Calculated properties

formula	space group	system	functional	remark	overall reaction energy per removed atom [eV]
bulk CoO crystal	Fm-3m	etch reaction CoO(s) + 2 Hacnac(g) → Co(acnac)2(g) + H2O(g) (acnac = 4-iminopent-2-en-2-olate)	HSE06-D3(BJ)//r2SCAN+rVV10	only r2SCAN+rVV10 has a lab check's verdict; another spin state is close in energy	0.38
chlorinated m-HfO₂(-111) with 9.2 Cl/nm²	-	reaction Hf* + 4 Cl* + 3 Htfac(g) → Hf vacancy + HfCl(tfac)3(g) + 3 HCl(g) (tfac = trifluoroacetylacetonate) at a top Hf atom (originally bonded to 4 O and 3 Cl), 1.31 nm² slab cell	r2SCAN+rVV10	this method missed its lab check on which materials etch; includes the strain of a crowded layer; may include a rearrangement of the surface	0.55
LaCl₃(10-10) facet	-	reaction La* + 3 Cl* + 2 N2H4(g) → La vacancy + LaCl3(N2H4)2(g) at a top La atom (originally bonded to 8 Cl), 1.96 nm² slab cell	HSE06-D3(BJ)//r2SCAN+rVV10	not checked against measurements	2.60
bulk molybdenum	Im-3m	etch reaction Mo(s) + 2 CO(g) → Mo(CO)2(g)	RPBE//r2SCAN+rVV10	not checked against measurements	2.67
surface-fluorinated bixbyite In₂O₃(111) (F coverage: 3.4 atoms/nm²)	-	reaction In* + 3 F* + 2 Si(CH3)3(OCH3)(g) → In vacancy + InF(OCH3)2(g) + 2 SiF(CH3)3(g) at a top In atom (originally bonded to 3 O and 3 F), 1.78 nm² slab cell	r2SCAN+rVV10	this method missed its lab check on which materials etch	6.17
F-terminated m-ZrO₂(-111) (18.0 F nm⁻²)	-	reaction Zr* + 4 F* + 2 CH3CN(g) → Zr vacancy + ZrF4(CH3CN)2(g) at a top Zr atom (originally bonded to 6 F; already out on the surface, 6.4 Å from its lattice site), rebuilt surface, 1.33 nm² simulation cell	RPBE//r2SCAN+rVV10	not checked against measurements; the surface has many rebuilt forms, and lower ones may exist; the surface is metastable, as it has a lower form	0.28
MgF₂(110) facet	-	reaction Mg* + 2 F* + Htfac(g) → Mg vacancy + MgF(tfac)(g) + HF(g) (tfac = trifluoroacetylacetonate) at a top Mg atom (originally bonded to 5 F), 1.58 nm² slab cell	ωB97M-V//r2SCAN+rVV10	r2SCAN+rVV10 missed its lab check on which materials etch	5.06
bulk CaO crystal	Fm-3m	etch reaction CaO(s) + 2 HCl(g) + 2 pyridine(g) → CaCl2(py)2(g) + H2O(g) (py = pyridine)	rev-vdW-DF2//r2SCAN+rVV10	only r2SCAN+rVV10 has a lab check's verdict	-1.38
glassy HfOF₂	-	reaction Hf* + 4 F* + SiH4(g) → Hf vacancy + HfHF3(g) + SiH3F(g) at a top Hf atom (originally bonded to 6 F), 1.39 nm² slab cell	r2SCAN+rVV10	this method missed its lab check on which materials etch; one site of one small amorphous model	3.95
CaF₂(111) facet	-	reaction Ca* + 2 F* + 2 H(Me2amd)(g) → Ca vacancy + Ca(Me2amd)2(g) + 2 HF(g) (Me2amd = N,N'-dimethylacetamidinate) at a top Ca atom (originally bonded to 7 F), 1.52 nm² slab cell	ωB97M-V//r2SCAN+rVV10	r2SCAN+rVV10 missed its lab check on which materials etch	7.26
bulk CuCl crystal	F-43m	etch reaction CuCl(s) + 2 SMe2(g) → CuCl(SMe2)2(g)	rev-vdW-DF2//r2SCAN+rVV10	only r2SCAN+rVV10 has a lab check's verdict	-0.19
HfF₄(100) with one added HfF₄ unit	-	reaction Hf* + 4 F* + 2 CO(g) → HfF4(CO)2(g) at the added Hf atom (originally bonded to 6 F), 1.52 nm² slab cell	r2SCAN+rVV10	not checked against measurements	1.46
(110)-oriented α-PdCl₂	-	reaction Pd* + 2 Cl* + NMe3(g) → Pd vacancy + PdCl2(NMe3)(g) at a top Pd atom (originally bonded to 4 Cl), 1.55 nm² slab cell	RPBE//r2SCAN+rVV10	not checked against measurements	1.20
bulk nickel	Fm-3m	etch reaction Ni(s) + CH3COOH(g) → Ni(CH3COO)(g) + 0.5 H2(g)	rev-vdW-DF2//r2SCAN+rVV10	only r2SCAN+rVV10 has a lab check's verdict	3.35
AgCl(100) facet	-	reaction Ag* + Cl* + DME(g) → Ag vacancy + AgCl(DME)(g) (DME = 1,2-dimethoxyethane) at a top Ag atom (originally bonded to 4 Cl), 1.81 nm² slab cell	rev-vdW-DF2//r2SCAN+rVV10	not checked against measurements; the whole slab distorted, so it may not be the real surface	1.35
fivefold site on the (01-12) surface of CrF₃	-	reaction Cr* + 3 F* + 2 Hhfac(g) → Cr vacancy + CrF(hfac)2(g) + 2 HF(g) at a top Cr atom (originally bonded to 5 F), 1.27 nm² slab cell	HSE06-D3(BJ)//r2SCAN+rVV10	r2SCAN+rVV10 missed its lab check on which materials etch; includes a rearrangement of the surface	4.37